| compound | symmetry | system | theory | remark | result |
|---|---|---|---|---|---|
| cubic Co<sub>3</sub>NiRu<sub>4</sub> | No. 229 | in the Co<sub>3</sub>NiMn<sub>4</sub> lattice | HSEsol | - | density of states within about 0.2 eV of the Fermi level 0.399 states/eV per atom; spin polarisation near the Fermi level -57.47 %; largest spin moment on one atom 2.390 μB |
| orthorhombic Au<sub>2</sub>SnGeTe<sub>4</sub> | No. 42 | - | r2SCAN+D3(BJ) | - | density of states within about 0.2 eV of the Fermi level 0.129 states/eV per atom |
| CuInAg | P21/m | on the lattice of CuInSn | r2SCAN+SOC | - | density of states within about 0.2 eV of the Fermi level 0.352 states/eV per atom |
| tetragonal PdMn<sub>8</sub> | No. 139 | - | r2SCAN+rVV10 | doubtful: a missing or small moment may come from starting with too little spin, or none | density of states within about 0.2 eV of the Fermi level 1.167 states/eV per atom |
| tetragonal BaZrCo<sub>2</sub> | No. 123 | - | r²SCAN | - | density of states within about 0.2 eV of the Fermi level 0.658 states/eV per atom; mean Fermi velocity 4.488 10⁵ m/s; spin polarisation near the Fermi level 9.64 %; largest spin moment on one atom 1.409 μB |
| tetragonal TaGeP | No. 129 | - | WC | - | density of states within about 0.2 eV of the Fermi level 0.240 states/eV per atom |
| cubic LuZr<sub>3</sub>N<sub>4</sub> | No. 221 | - | r²SCAN | - | density of states within about 0.2 eV of the Fermi level 0.270 states/eV per atom |
| orthorhombic GeTe | No. 63 | - | HSE | - | density of states within about 0.2 eV of the Fermi level 0.123 states/eV per atom |
| trigonal NbMoS<sub>3</sub>Se | No. 156 | uniaxial strain ε = +1.5% along [11-20] | SCAN+rVV10 | - | density of states within about 0.2 eV of the Fermi level 0.479 states/eV per atom; energy relative to the unstrained cell 2.271 meV/atom; uniaxial stress, positive in tension 2.314 GPa |
| orthorhombic MnCoNi<sub>4</sub> | No. 25 | at 5 GPa | vdW-DF2 | - | density of states within about 0.2 eV of the Fermi level 1.478 states/eV per atom; spin polarisation near the Fermi level -29.20 %; largest spin moment on one atom 2.889 μB |
| tetragonal VPd<sub>2</sub>Pt | No. 123 | - | HISS | - | density of states within about 0.2 eV of the Fermi level 0.392 states/eV per atom; spin polarisation near the Fermi level 12.70 %; shear modulus (Hill average) 80.22 GPa; Young's modulus (Hill average) 211.3 GPa; elastic constant C11 254.1 GPa; elastic constant C12 169.7 GPa |
| cubic CoPd<sub>7</sub> | No. 225 | - | HSE | - | density of states within about 0.2 eV of the Fermi level 0.485 states/eV per atom; spin polarisation near the Fermi level -67.28 %; largest spin moment on one atom 2.586 μB |
| tetragonal Zr<sub>3</sub>ScAu<sub>4</sub> | No. 107 | - | rVV10 | - | density of states within about 0.2 eV of the Fermi level 0.622 states/eV per atom |
| tetragonal HfCo<sub>2</sub>Cu | No. 123 | - | BLYP | - | density of states within about 0.2 eV of the Fermi level 0.948 states/eV per atom; mean Fermi velocity 1.900 10⁵ m/s; spin polarisation near the Fermi level -79.06 %; largest spin moment on one atom 0.447 μB |
| orthorhombic TaVN<sub>2</sub> | No. 31 | - | HSE | - | density of states within about 0.2 eV of the Fermi level 0.191 states/eV per atom |
| orthorhombic Zr<sub>3</sub>TaCN<sub>3</sub> | No. 38 | - | LDA | - | density of states within about 0.2 eV of the Fermi level 0.319 states/eV per atom |
| cubic Bi<sub>3</sub>FeO | No. 221 | - | GGA-PBEsol | not the ground state | density of states within about 0.2 eV of the Fermi level 1.401 states/eV per atom; largest spin moment on one atom 3.065 μB |
| orthorhombic SnGe<sub>5</sub>Si<sub>2</sub> | No. 35 | +4.5% equibiaxial strain in (001) | GGA-PBEsol | - | density of states within about 0.2 eV of the Fermi level 0.056 states/eV per atom; energy relative to the unstrained cell 32.55 meV/atom; mean in-plane stress, positive in tension 4.584 GPa |
| Co2AlSi | Fm-3m | - | r²SCAN | - | density of states within about 0.2 eV of the Fermi level 0.253 states/eV per atom; mean Fermi velocity 7.146 10⁵ m/s; spin polarisation near the Fermi level 54.99 %; largest spin moment on one atom 0.735 μB |
| tetragonal Y<sub>2</sub>TiInN | No. 123 | - | r2SCAN+SOC | - | density of states within about 0.2 eV of the Fermi level 0.362 states/eV per atom; largest spin moment on one atom 1.160 μB; largest orbital moment on one atom, in size 0.022 μB |
| rhombohedral B<sub>2</sub>NAs | No. 160 | - | LDA | - | density of states within about 0.2 eV of the Fermi level 0.059 states/eV per atom |
| In7Al | P-6m2 | - | LDA | - | density of states within about 0.2 eV of the Fermi level 0.439 states/eV per atom |
| tetragonal ScTiP<sub>2</sub> | No. 141 | in the ScHfP<sub>2</sub> lattice | r2SCAN+SOC | - | density of states within about 0.2 eV of the Fermi level 0.491 states/eV per atom |
| hexagonal CuSn | No. 191 | - | AM05 | - | density of states within about 0.2 eV of the Fermi level 0.392 states/eV per atom |